Computed values

In the lab, Ga2S3 (Cc) shows a band gap of 3.2 eV. Calculations on alpha′-digallium trisulfide (space group Cc) with DFT-HSE06 yield a calculated least direct gap of 2.95 eV. With r²SCAN+rVV10, we obtain for SrMn$_2$O$_4$ (space group Ama2) a volume of 11.5 Å³/atom. Calculations on Rb2MnBr5 (space group P4/mmm) with r²SCAN+U yield a net moment of 0.25 μB/atom. Calculations on HfFe$_6$Ga$_6$ (space group Immm) with DFT-r2SCAN yield a density of 8.60 g/cm³, an energy above competing phases of -35 meV/atom, a cohesive energy of 4.20 eV/atom and a states at Fermi level of 0.37 per eV per atom. When Bi4TeS2 (joséite, R-3m) is measured, the density is 8.23 g/cm³. With DFT-r2SCAN, we obtain for Bi4TeS2 (space group R3m) a density of 7.72 g/cm³, an energy above competing phases of 27 meV/atom, a cohesive energy of 2.72 eV/atom and a states at Fermi level of 0.04 per eV per atom. Calculations on LaIrGe (space group I41md) with DFT-r2SCAN yield a volume of 22.7 Å³/atom. With DFT-r2SCAN, we obtain for K2NaBiF6 (potassium sodium bismuth fluoride) (space group #225) a density of 4.00 g/cm³, an energy above competing phases of 63 meV/atom and a cohesive energy of 3.83 eV/atom. Calculations on Na$_3$Co$_4$S$_8$ (space group P$\bar{3}$m1) with DFT-PBE yield a net moment of 0.04 μB/atom. Calculations on GdNb$_3$Mo$_2$H$_4$ (space group P4/mmm) with DFT-r2SCAN yield a net moment of 0.70 μB/atom. Calculations on TlBi$_2$O$_6$ (space group P$\bar{3}$1m) with DFT-r2SCAN yield a net moment of 0.00 μB/atom. When CeCo12B6 (R-3m) is measured, the saturation moment per atom is 0.24 μB (4 K, at 2 T). With DFT-r2SCAN, we obtain for CeCo12B6 (cerium cobalt boride) (space group #166) a net moment of 0.47 μB/atom. In experiments on VF2 (tetragonal, P42/mnm), the density is 3960 kg/m³. Calculations on vanadium difluoride (VF$_2$) (space group Pbcn) with r²SCAN+U yield a density of 4.01 g/cm³ and an energy above competing phases of 9 meV/atom. With r²SCAN+U, we obtain for NaMn2F6 (space group P1) a volume of 13.4 Å³/atom. Calculations on Ga$_2$O(SO$_4$)F$_2$ (space group Cc) with DFT-r2SCAN yield a density of 4.24 g/cm³ and a cohesive energy of 4.43 eV/atom. With DFT-r2SCAN, we obtain for K2BaPo2 (space group C2/m) a net moment of 0.00 μB/atom. With r²SCAN, by a search for non-collinear orders, we obtain for KMnRhS$_3$ (space group R3m) a net moment with spins free to turn of 0.00 μB per formula unit.